DFT results

compound; space group; theory; remark; result
CePmRb2S4; P2/m, monoclinic; HSE06; 4f levels left out; theoretical E_g 2.87 eV
C14H10ClP; P21; HSE06; -; theoretical E_g 4.30 eV
perovskite sodium trifluorozincate; -; r2SCAN; -; "second-order elastic constant C44 28.9 GPa; second-order elastic constant C55 37.4 GPa; second-order elastic constant C66 36.9 GPa"
Be(NH3)4Cl2; Pna21; r2SCAN+rVV10; -; "average atomic basin volume of beryllium from Bader analysis 1.5 Å3; average atomic basin volume of nitrogen from Bader analysis 16.1 Å3; average atomic basin volume of hydrogen from Bader analysis 3.6 Å3; average atomic basin volume of chlorine from Bader analysis 35.0 Å3"